Sr2Cu3InO7 in Pmmm, +2% uniaxial strain along [001]
functional: GGA-PBEsol
density of electronic states g(E) within roughly 0.4 eV on either side of the Fermi level: 0.280 states/eV per atom